We ran r²SCAN on SrMg2Cd4 (space group I4/mmm) and found that its electrons per atom (filled shells, Cd 4d) is 10 and its band centre from the Fermi level (filled shells, Cd 4d) is -9.27 eV.
We ran r²SCAN on Y5PtGa2 (space group Pbam) and found that its electrons per atom (filled shells, Y 4d) is 2.0, its band centre from the Fermi level (filled shells, Y 4d) is -1.74 eV, its electrons per atom (filled shells, Pt 5d) is 8.9, its band centre from the Fermi level (filled shells, Pt 5d) is -3.92 eV, its electrons per atom (filled shells, Ga 4s) is 1.2 and its band centre from the Fermi level (filled shells, Ga 4s) is -6.05 eV.
We ran r²SCAN on rhombohedral CaY2Pt9 (space group R-3m) and found that its electrons per atom (filled shells, Y 4d) is 2.0, its band centre from the Fermi level (filled shells, Y 4d) is -3.40 eV, its electrons per atom (filled shells, Pt 5d) is 9.0 and its band centre from the Fermi level (filled shells, Pt 5d) is -3.50 eV.
When tetragonal SrCo2Ge2 (space group I4/mmm) is calculated with r²SCAN, the electrons per atom (filled shells, Co 3d) is 7.9, the band centre from the Fermi level (filled shells, Co 3d) is -2.11 eV, the electrons per atom (filled shells, Ge 4s) is 1.6, the band centre from the Fermi level (filled shells, Ge 4s) is -8.88 eV, the electrons per atom (filled shells, Ge 4p) is 3.3 and the band centre from the Fermi level (filled shells, Ge 4p) is -2.98 eV.
We ran r²SCAN on monoclinic Ca3Au3Ge (space group C2/m) and found that its electrons per atom (filled shells, Au 5d) is 9.8, its band centre from the Fermi level (filled shells, Au 5d) is -4.80 eV, its electrons per atom (filled shells, Ge 4s) is 1.7, its band centre from the Fermi level (filled shells, Ge 4s) is -8.38 eV, its electrons per atom (filled shells, Ge 4p) is 3.6 and its band centre from the Fermi level (filled shells, Ge 4p) is -2.68 eV.
When orthorhombic Y3Sc2Ag3 (space group Immm) is calculated with r²SCAN, the electrons per atom (filled shells, Y 4d) is 2.2, the band centre from the Fermi level (filled shells, Y 4d) is -1.72 eV, the electrons per atom (filled shells, Sc 3d) is 1.8, the band centre from the Fermi level (filled shells, Sc 3d) is -0.85 eV, the electrons per atom (filled shells, Ag 4d) is 9.7 and the band centre from the Fermi level (filled shells, Ag 4d) is -5.30 eV.
We ran r²SCAN on orthorhombic Ru2ZnB (space group Cmcm) and found that its electrons per atom (filled shells, Ru 4d) is 7.4, its band centre from the Fermi level (filled shells, Ru 4d) is -2.72 eV, its electrons per atom (filled shells, Zn 3d) is 9.9, its band centre from the Fermi level (filled shells, Zn 3d) is -7.12 eV, its electrons per atom (filled shells, B 2p) is 2.4 and its band centre from the Fermi level (filled shells, B 2p) is -4.13 eV.
When orthorhombic Zr6Co2Zn (space group Immm) is calculated with r²SCAN, the electrons per atom (filled shells, Zr 4d) is 3.1, the band centre from the Fermi level (filled shells, Zr 4d) is -1.81 eV, the electrons per atom (filled shells, Co 3d) is 7.9, the band centre from the Fermi level (filled shells, Co 3d) is -2.15 eV, the electrons per atom (filled shells, Zn 3d) is 9.9 and the band centre from the Fermi level (filled shells, Zn 3d) is -7.16 eV.